DFT results

PBEsol + Landauer transport predicts that the Zn-doped (11-23)[1-100] symmetric tilt grain boundary in hcp Ru (substituted for Ru, areal solute concentration 1.21 atoms/nm²) (remark: the same calculation in r2SCAN missed its lab check on pure metals' clean boundaries; may not be converged) has an increase in resistance-area product over the clean boundary of 0 fΩ m², an area-specific resistance of 0.647 fΩ m², an average probability of electron reflection of 52.8 % and a Landauer conductance divided by cross-sectional area of 0.8162 ×10¹⁵ S/m².

LAK + Landauer transport gives S at the Σ5 (001) twist grain boundary in bcc Mo (interstitial, 1.01 solute atoms per nm²) (remark: the same calculation in r2SCAN missed its lab check on pure metals' clean boundaries; may not be converged) an increase in resistance-area product over the clean boundary of 0.090 fΩ m², an area-specific resistance of 1.28 fΩ m², an average probability of electron reflection of 60.5 % and a Landauer conductance divided by cross-sectional area of 0.4723 ×10¹⁵ S/m².

PBEsol + Landauer transport predicts that the fcc Rh Σ11 (113)[1-10] symmetric tilt GB with B at the boundary (interstitial solute, areal density 2.78 nm⁻²) (remark: the same calculation in r2SCAN missed its lab check on pure metals' clean boundaries; may not be converged) has an increase in resistance-area product over the clean boundary of 0.027 fΩ m², an area-specific resistance of 0.229 fΩ m², an average probability of electron reflection of 34.9 % and a Landauer conductance divided by cross-sectional area of 1.526 ×10¹⁵ S/m².

r2SCAN + Landauer transport predicts that Σ3 (112)[1-10] symmetric tilt grain boundary of CsCl-structured NiAl with substitutional Mo on Al sites (4.98 solute atoms/nm²) (remark: this method missed its lab check on pure metals' clean boundaries; may not be converged) has an increase in resistance-area product over the clean boundary of 1.03 fΩ m², an area-specific resistance of 1.33 fΩ m², an average probability of electron reflection of 58.1 % and a Landauer conductance divided by cross-sectional area of 0.4383 ×10¹⁵ S/m².

r2SCAN + Landauer transport gives P at the Σ5 (210)[001] symmetric tilt grain boundary in fcc Ir (substituting for Ir, 6.05 solute atoms per nm²) (remark: this method missed its lab check on pure metals' clean boundaries; the solute changed the boundary's structure; may not be converged) an increase in resistance-area product over the clean boundary of 0.387 fΩ m², an area-specific resistance of 0.843 fΩ m², an average probability of electron reflection of 63.4 % and a Landauer conductance divided by cross-sectional area of 0.7517 ×10¹⁵ S/m².

LAK + Landauer transport gives Sc at the Σ5 (310)[001] symmetric tilt grain boundary of Cu (fcc) (substituted for Cu, areal solute concentration 1.24 atoms/nm²) (remark: the same calculation in r2SCAN missed its lab check on pure metals' clean boundaries; may not be converged) an increase in resistance-area product over the clean boundary of 0.067 fΩ m², an area-specific resistance of 0.224 fΩ m², an average probability of electron reflection of 20.4 % and a Landauer conductance divided by cross-sectional area of 0.9093 ×10¹⁵ S/m².

PBEsol + Landauer transport predicts that an B interstitial at the Σ3 (112)[1-10] symmetric tilt grain boundary of CsCl-type RuAl (2.29 solute atoms/nm²) (remark: the same calculation in r2SCAN missed its lab check on pure metals' clean boundaries; may not be converged) has an increase in resistance-area product over the clean boundary of 0.149 fΩ m², an area-specific resistance of 0.771 fΩ m², an average probability of electron reflection of 51.3 % and a Landauer conductance divided by cross-sectional area of 0.6656 ×10¹⁵ S/m².

r2SCAN + Landauer transport gives S at the asymmetric 61.9° grain boundary (1 -5 5)/(-7 -1 1) (Σ17) in fluorite CoSi2 (lowest-energy decoration found, 3.96 solute atoms per nm²) (remark: this method missed its lab check on pure metals' clean boundaries; the solute changed the boundary's structure; may not be converged) an increase in resistance-area product over the clean boundary of -0.17 fΩ m², an area-specific resistance of 2.80 fΩ m², a 1 − T̄ for electrons incident from the (1 -5 5) grain (T̄ = mean transmission probability) of 69.2 %, a 1 − T̄ for electrons incident from the (-7 -1 1) grain (T̄ = mean transmission probability) of 68.8 % and a Landauer conductance divided by cross-sectional area of 0.2469 ×10¹⁵ S/m².